{"formula": "polar orthorhombic HfO2 (space group 29) with cation-site Y at 6.25% and compensating O vacancies on 1.56% of the O sublattice", "case": "lattice-matched to the polar phase's (001) plane under -3% biaxial strain, own minimum-energy orientation, cation disorder from a single Hf30Y2O63 SQS", "xc": "HSE06 on r²SCAN+rVV10 geometries", "remark": "not checked against measurements", "ΔE_HOMO relative to the polar Pca2_1 film, aligned at the anions [eV]": -0.15, "conduction band edge relative to that of the polar Pca21 film, with levels aligned at the anions [eV]": -0.08}
{"formula": "polar orthorhombic (Pca21) HfO2 with In on 6.25% of the cation sites and compensating vacancies on 1.56% of the O sites", "case": "clamped to the polar phase's (111) plane at +2% biaxial strain, in its own lowest orientation, one quasi-random Hf30In2O63 cell", "xc": "HSE06 on r²SCAN+rVV10 geometries", "remark": "not checked against measurements", "ΔE_HOMO relative to the polar Pca2_1 film, aligned at the anions [eV]": 0.00, "conduction band edge relative to that of the polar Pca21 film, with levels aligned at the anions [eV]": 0.00}
{"formula": "antipolar orthorhombic (Pbca) ZrO2 doped with 6.25 cat.% Sn", "case": "lattice-matched to the polar phase's (001) plane under 0% biaxial strain, own minimum-energy orientation, cation disorder from a single Zr30Sn2O64 SQS", "xc": "HSE06 on r²SCAN+rVV10 geometries", "remark": "not checked against measurements", "ΔE_HOMO relative to the polar Pca2_1 film, aligned at the anions [eV]": -0.13, "conduction band edge relative to that of the polar Pca21 film, with levels aligned at the anions [eV]": -0.13}
{"formula": "polar orthorhombic Hf0.5Zr0.5O2 (space group 29) with cation-site Zn at 3.12% and compensating O vacancies on 1.56% of the O sublattice", "case": "lattice-matched to the polar phase's (111) plane under 0% biaxial strain, own minimum-energy orientation, cation disorder from a single Zr16Hf15ZnO63 SQS", "xc": "HSE06 on r²SCAN+rVV10 geometries", "remark": "not checked against measurements", "ΔE_HOMO relative to the polar Pca2_1 film, aligned at the anions [eV]": 0.00, "conduction band edge relative to that of the polar Pca21 film, with levels aligned at the anions [eV]": 0.00}
{"formula": "tetragonal (P42/nmc) Hf0.5Zr0.5O2 with Ti on 12.5% of the cation sites", "case": "clamped to the polar phase's (001) plane at +2% biaxial strain, in its own lowest orientation, one quasi-random Hf14Zr14Ti4O64 cell", "xc": "HSE06 on r²SCAN+rVV10 geometries", "remark": "not checked against measurements; the tetragonal cell is distorted, and is tetragonal only on average", "ΔE_HOMO relative to the polar Pca2_1 film, aligned at the anions [eV]": -0.08, "conduction band edge relative to that of the polar Pca21 film, with levels aligned at the anions [eV]": 0.31}
{"formula": "O-deficient monoclinic ZrO2 (P21/c) with 3.12% of O sites vacant and uncompensated", "case": "in-plane lattice fixed to that of the (001)-oriented polar phase under -2% biaxial strain, own lowest-energy orientation, Zr32O62 supercell", "xc": "HSE06 on r²SCAN+rVV10 geometries", "remark": "not checked against measurements", "ΔE_HOMO relative to the polar Pca2_1 film, aligned at the anions [eV]": 0.63, "conduction band edge relative to that of the polar Pca21 film, with levels aligned at the anions [eV]": -0.15}
{"formula": "P42/nmc tetragonal Hf0.5Zr0.5O2, Ca on 6.25% of cation sites, compensating O vacancies on 3.12% of O sites", "case": "lattice-matched to the polar phase's (111) plane under -2% biaxial strain, own minimum-energy orientation, cation disorder from a single Hf15Zr15Ca2O62 SQS", "xc": "HSE06 on r²SCAN+rVV10 geometries", "remark": "not checked against measurements; the tetragonal cell is distorted, and is tetragonal only on average", "ΔE_HOMO relative to the polar Pca2_1 film, aligned at the anions [eV]": 0.02, "conduction band edge relative to that of the polar Pca21 film, with levels aligned at the anions [eV]": 0.29}
{"formula": "antipolar orthorhombic (Pbca) Hf0.5Zr0.5O2 doped with 6.25 cat.% Sn", "case": "lattice-matched to the polar phase's (001) plane under 0% biaxial strain, own minimum-energy orientation, cation disorder from a single Hf15Zr15Sn2O64 SQS", "xc": "HSE06 on r²SCAN+rVV10 geometries", "remark": "not checked against measurements", "ΔE_HOMO relative to the polar Pca2_1 film, aligned at the anions [eV]": -0.12, "conduction band edge relative to that of the polar Pca21 film, with levels aligned at the anions [eV]": -0.07}